{"formula": "magnesium oxide", "case": "Pb-for-Mg substitution (PbMg), uncharged", "xc": "hybrid DFT (HSE06)", "Pb-O bond length (6 nearest O atoms) [Å]": 2.30, "Pb–O bond-stretching force constant (6 nearest O neighbours) [eV/Å²]": 5.6}